[r²SCAN on r²SCAN+rVV10 geometries] clean Ir(111), C atom (bonded to 3 H and Al; C-Al 1.98 Å) of intact adsorbed AlHMe2, surface coverage 0.98 nm⁻² (remark: at best metastable, as a reacted form is lower): Bader charge of C (ground state) = -0.76 e, Bader charge of C (with the core hole, counting its charge) = -1.48 e, adsorbate's gain of Bader electrons with the core hole (which overstates the charge transfer) = 0.41